Task: estimate the r²SCAN+rVV10 result for a S(Se) center (site 1 of 3) in Ag3 P1 Se4 in Pmn21, orthorhombic (1-in-16 replacement) (remark: doubtful: it includes the strain energy of another functional's geometry).
Answer: energy of substitution -0.31 eV

Task: estimate the DFT (LDA) result for a Ge(Si) center (site 4 of 4) in P4 Pt1 Si4 in P1, triclinic (1-in-16 replacement) (remark: doubtful: it includes the strain energy of another functional's geometry).
Answer: energy of substitution 0.46 eV

Q: What does WC give for W substituting for Cr in C40 CrSi2 in P6222 (1 in 9) (remark: doubtful: it includes the strain energy of another functional's geometry)?
A: The energy of substitution is 0.43 eV.

Task: estimate the DFT (r2SCAN) result for an As(S) center in Ba1 Co1 O1 S1 in P21/m, monoclinic (1-in-8 replacement).
Answer: energy of substitution 2.39 eV

Task: estimate the MS-B86bl result for a Ni(Co) center in B2 cobalt monoaluminide (1-in-16 replacement) (remark: doubtful: it includes the strain energy of another functional's geometry).
Answer: energy of substitution 0.18 eV

Q: What does hybrid DFT (HSE06) give for a Te(P) center (next to 2 Al and 2 B) in ordered Ga0.5Al1.5BP3 in C2, monoclinic (1-in-18 replacement) (remark: doubtful: it includes the strain energy of another functional's geometry)?
A: The energy of substitution is 1.82 eV.

Task: estimate the DFT (r2SCAN) result for Ta substituting for Ca in Ca2RhAl3 in R-3m (1 in 8).
Answer: energy of substitution 1.25 eV

Task: estimate the MACE-MPA-0 (machine-learned potential) result for a Mo(Hf) center (next to 3 C and 3 N) in C2 Hf2 N1 Zr1 in P3m1, trigonal (1-in-8 replacement).
Answer: energy of substitution 2.63 eV

Q: What does DFT (r2SCAN) give for a Co(Al) center in Al1 C2 O6 Rb1 in R-3, rhombohedral (1-in-4 replacement)?
A: The energy of substitution is 5.83 eV.

Task: estimate the SevenNet-l3i5 (machine-learned potential) result for an Al(Si) center (site 3 of 6) in C1 Ge1 Si3 in R3m, rhombohedral (1-in-18 replacement) (remark: doubtful: it relaxed to a cell whose proportions differ from the given one's by over 8%).
Answer: energy of substitution 0.14 eV

Task: estimate the MACE-MPA-0 (machine-learned potential) result for a Fe(Co) center (site 2 of 4) in Co8 In1 Zr3 in P3m1, trigonal (1-in-24 replacement).
Answer: energy of substitution 0.00 eV

Q: What does DFT (LDA) give for a Ni(Zn) center in La1 Mg2 Zn3 in P6/mmm, hexagonal (1-in-18 replacement) (remark: doubtful: it includes the strain energy of another functional's geometry)?
A: The energy of substitution is 0.38 eV.

Q: What does AM05 give for a Bi(Te) center in ordered PbS0.5Se0.25Te0.25 in P-1, triclinic (1-in-4 replacement) (remark: doubtful: it includes the strain energy of another functional's geometry)?
A: The energy of substitution is 1.66 eV.

Q: What does DFT (LDA) give for a Mn(Cu) center in As2 Cu1 In3 Te2 in P-4m2, tetragonal (1-in-4 replacement) (remark: doubtful: it includes the strain energy of another functional's geometry)?
A: The energy of substitution is 0.68 eV.

Task: estimate the MS0 result for a P(Sb) center (site 2 of 3) in ordered In0.75Ga0.25As0.625Sb0.375 in Cm, monoclinic (1-in-6 replacement) (remark: doubtful: it includes the strain energy of another functional's geometry).
Answer: energy of substitution -0.02 eV

Q: What does DFT (r2SCAN) give for Ga substituting for Zn in UNi4Zn in F-43m (1 in 4)?
A: The energy of substitution is -0.17 eV.